Computed values

* Al2SbAs in #31: LDA V/N 25.2 Å3/atom
* Th4O4SeS3 in #107: r²SCAN+D3(BJ) hole eff. mass (directional harmonic avg.) 0.427 m0
* Al4AsP3 in #215: LDA theoretical band gap Eg 1.13 eV
* WSSe in #164, freestanding sheet, number of layers: 2: PBE+D3(BJ) IP 4.48 eV